1. amorphous InGaZnO4, In atom (bonded to 6 O; 2.80 Å from the defect) at interstitial H (charge -1; as a hydroxyl; nearest metals Ga at 2.7 Å, In at 2.8 Å, In at 2.8 Å, Zn at 2.9 Å and In at 2.9 Å): DFT (r2SCAN) (remark: not checked against measurements; a learned potential made the glass; it may ionize in a larger cell; metals trap two of the electrons, and in HSE06 such forms are almost never as stable as charge +1; without the cell's charged background, about 0.2 eV higher per unit of positive charge; with the core hole its sign may differ) In 1s BE shift (initial state only) vs. mean In BE of the defect-free film -0.13 eV, initial-state chemical shift of the In 1s XPS binding energy from the same atom's defect-free value 0.10 eV
2. amorphous phase of In-Ga-Zn-O with 2:1:1 cation stoichiometry, In atom (bonded to 5 O; 2.63 Å from the defect) at interstitial H (charge -1; as H on metal; nearest metals Zn at 1.6 Å, Zn at 1.7 Å, In at 2.6 Å, Ga at 2.9 Å and Zn at 3.2 Å): DFT (r2SCAN) (remark: not checked against measurements; a learned potential made the glass; usually not the lowest form at this charge; includes a lasting rearrangement of the glass; without the cell's charged background, about 0.2 eV higher per unit of positive charge; with the core hole its sign may differ) In 1s BE shift (initial state only) vs. mean In BE of the defect-free film 0.45 eV, initial-state chemical shift of the In 1s XPS binding energy from the same atom's defect-free value 0.21 eV
3. amorphous phase of In-Ga-Zn-O with 4:1:1 cation stoichiometry, In atom (bonded to 6 O; to 5 O without the defect; 2.72 Å from the defect) at interstitial H (charge +1; as a hydroxyl; nearest metals Zn at 2.3 Å, In at 2.6 Å, Ga at 2.7 Å, In at 2.7 Å and In at 2.9 Å): DFT (r2SCAN) (remark: not checked against measurements; a learned potential made the glass; includes a lasting rearrangement of the glass; without the cell's charged background, about 0.2 eV higher per unit of positive charge; with the core hole its sign may differ) In 1s BE shift (initial state only) vs. mean In BE of the defect-free film -0.18 eV, initial-state chemical shift of the In 1s XPS binding energy from the same atom's defect-free value 0.11 eV
4. amorphous phase of In-Ga-Zn-O with 4:2:3 cation stoichiometry, In atom (bonded to 5 O and 1 H; to 5 O without the defect; 1.95 Å from the defect) at interstitial H (charge -1; as H on metal; nearest metals Zn at 1.7 Å, In at 2.0 Å, Ga at 2.5 Å, Zn at 3.0 Å and In at 3.1 Å): DFT (r2SCAN) (remark: not checked against measurements; a learned potential made the glass; usually not the lowest form at this charge; includes a lasting rearrangement of the glass; without the cell's charged background, about 0.2 eV higher per unit of positive charge; with the core hole its sign may differ) In 1s BE shift (initial state only) vs. mean In BE of the defect-free film 0.44 eV, initial-state chemical shift of the In 1s XPS binding energy from the same atom's defect-free value -0.19 eV
5. amorphous In-Ga-Zn oxide (In:Ga:Zn = 10:1:1), In atom (bonded to 6 O; 2.97 Å from the defect) at an O vacancy holding two H (charge 0; as two H on metals; the missing O was bonded to 4 In; nearest metals In at 2.1 Å, In at 2.2 Å, In at 2.3 Å, In at 2.3 Å and In at 3.4 Å): DFT (r2SCAN) (remark: not checked against measurements; a learned potential made the glass; with the core hole its sign may differ) In 1s BE shift (initial state only) vs. mean In BE of the defect-free film -0.09 eV, initial-state chemical shift of the In 1s XPS binding energy from the same atom's defect-free value 0.15 eV
6. In$_2$O$_3$ (amorphous), In atom (bonded to 5 O; 3.64 Å from the defect) at an O vacancy (charge +2; the missing O was bonded to 3 In; nearest metals In at 2.5 Å, In at 2.7 Å, In at 2.8 Å, In at 2.9 Å and In at 3.6 Å): DFT (r2SCAN) (remark: not checked against measurements; a learned potential made the glass; without the cell's charged background, about 0.2 eV higher per unit of positive charge; with the core hole its sign may differ) In 1s BE shift (initial state only) vs. mean In BE of the defect-free film 0.33 eV, initial-state chemical shift of the In 1s XPS binding energy from the same atom's defect-free value 0.02 eV
7. amorphous In-Ga-Zn oxide (In:Ga:Zn = 3:1:2), In atom (bonded to 5 O and 1 H; to 6 O without the defect; 2.10 Å from the defect) at an O vacancy holding two H (charge 0; as two H on metals; the missing O was bonded to 2 In and 1 Ga; nearest metals In at 1.8 Å, Ga at 2.1 Å, In at 2.4 Å, Ga at 3.1 Å and Zn at 3.4 Å): DFT (r2SCAN) (remark: not checked against measurements; a learned potential made the glass; includes a lasting rearrangement of the glass; with the core hole its sign may differ) In 1s BE shift (initial state only) vs. mean In BE of the defect-free film 0.33 eV, initial-state chemical shift of the In 1s XPS binding energy from the same atom's defect-free value 0.23 eV
8. amorphous phase of In-Ga-Zn-O with 1:3:6 cation stoichiometry, In atom (bonded to 6 O; 3.64 Å from the defect) at an O vacancy (charge +2; the missing O was bonded to 4 Zn; nearest metals Zn at 2.2 Å, Zn at 2.3 Å, Zn at 2.5 Å, Zn at 2.6 Å and Zn at 2.7 Å): DFT (r2SCAN) (remark: not checked against measurements; a learned potential made the glass; without the cell's charged background, about 0.2 eV higher per unit of positive charge; with the core hole its sign may differ) In 1s BE shift (initial state only) vs. mean In BE of the defect-free film -0.30 eV, initial-state chemical shift of the In 1s XPS binding energy from the same atom's defect-free value 0.05 eV
9. amorphous phase of In-Ga-Zn-O with 2:2:1 cation stoichiometry, In atom (neighbours O at 2.17, 2.19, 2.22, 2.24, 2.24 and 2.25 Å; nearest metal Ga at 2.93 Å; 2.3 Å from the defect) at interstitial H (charge +1; as a hydroxyl; nearest metals In at 2.3 Å, Ga at 2.6 Å, In at 2.6 Å, In at 2.7 Å and Ga at 2.9 Å): DFT (r2SCAN) (remark: not checked against measurements; a learned potential made the glass; without the cell's charged background, about 0.2 eV higher per unit of positive charge; with the core hole its sign may differ) In 1s BE shift (initial state only) vs. mean In BE of the defect-free film 0.40 eV, initial-state chemical shift of the In 1s XPS binding energy from the same atom's defect-free value 0.26 eV
10. a-InGaO (In:Ga = 2:1), In atom (neighbours O at 2.06, 2.10, 2.12 and 2.15 Å; H at 1.88 Å; nearest metal Ga at 3.18 Å; 1.88 Å from the defect) at interstitial H (charge -1; as H on metal; nearest metals In at 1.9 Å, In at 1.9 Å, In at 2.8 Å, In at 3.0 Å and In at 3.3 Å): DFT (r2SCAN) (remark: not checked against measurements; a learned potential made the glass; usually not the lowest form at this charge; includes a lasting rearrangement of the glass; without the cell's charged background, about 0.2 eV higher per unit of positive charge; with the core hole its sign may differ) In 1s BE shift (initial state only) vs. mean In BE of the defect-free film -0.01 eV, initial-state chemical shift of the In 1s XPS binding energy from the same atom's defect-free value -0.31 eV
11. a-InZnO (In:Zn = 1:1), In atom (bonded to 6 O; 2.81 Å from the defect) at interstitial H (charge -1; as a hydroxyl; nearest metals In at 2.3 Å, In at 2.7 Å, Zn at 2.8 Å, In at 2.8 Å and Zn at 3.0 Å): DFT (r2SCAN) (remark: not checked against measurements; a learned potential made the glass; it may ionize in a larger cell; metals trap two of the electrons, and in HSE06 such forms are almost never as stable as charge +1; includes a lasting rearrangement of the glass; without the cell's charged background, about 0.2 eV higher per unit of positive charge; with the core hole its sign may differ) In 1s BE shift (initial state only) vs. mean In BE of the defect-free film 0.03 eV, initial-state chemical shift of the In 1s XPS binding energy from the same atom's defect-free value 0.14 eV
12. amorphous phase of In-Ga-Zn-O with 5:1:3 cation stoichiometry, In atom (bonded to 6 O; 3.91 Å from the defect) at an O vacancy holding two H (charge 0; as two H on metals; the missing O was bonded to 2 In and 1 Zn; nearest metals In at 2.1 Å, In at 2.1 Å, Zn at 2.2 Å, In at 3.2 Å and Zn at 3.2 Å): DFT (r2SCAN) (remark: not checked against measurements; a learned potential made the glass; with the core hole its sign may differ) In 1s BE shift (initial state only) vs. mean In BE of the defect-free film -0.07 eV, initial-state chemical shift of the In 1s XPS binding energy from the same atom's defect-free value 0.01 eV